Crystal	Space group	Case	Method	Result
Au5Co	P4/mmm, tetragonal	(101)-oriented surface, 11.1 Å thick	PBEsol	work function 5.12 eV
Zn8InGa3Mg4	P-1	-	N12	N(E) within ~0.4 eV of EF 0.331 states/eV per atom
ZrHfC	P3m1, trigonal	V_Hf^{0} center, 27-atom simulation cell, with respect to the elemental phases	PBEsol	formation energy 4.98 eV
SiTe2	-	Sb substituting for Si in a sheet, 1 in 8	r2SCAN	computed widest band gap in the vicinity of the Fermi level 1.062 eV; computed HOMO-LUMO gap 0.000 eV